Calculated properties

Mg_In (next to 2 As and 2 P) in In5P2As2Sb (space group Cm, no. 8) (1-in-15 replacement) was studied in SG4, where its calculated HOMO-LUMO gap equals 0.000 eV.
Within optB88-vdW, Rh6Al2B (space group Fm-3m) (remark: doubtful: it includes the strain energy of another functional's geometry) is found to have an E_f of -0.47 eV/atom.
Within r2SCAN meta-GGA, NbTi2SiC4 (space group Pm) (remark: doubtful: the cells may differ in a second way, such as a distortion that only some of them made, so their differences needn't come from the stated change) is found to have a D_calc of 4.689 g/cm3, a mean nearest-neighbour distance of 1.965 Å, a cell angle beta (conventional cell) of 91.08 degrees and an average bond length from Nb to its 4 closest atoms of 2.148 Å.
Within DFT (PBEsol), neutral Ar_i in AlZnBa4 (space group P4/mmm, no. 123) (24-atom simulation cell) is found to have a density of states within about 0.4 eV of the Fermi energy of 0.902 states/eV per atom.